DFT results

Crystal, Symmetry, Functional, Alloy formation enthalpy from the F-43m parent compounds LiNbFeSn and LiNbOsSn [meV atom⁻¹]
Li3Nb3Fe2OsSn3, #44, mBEEF, 6.324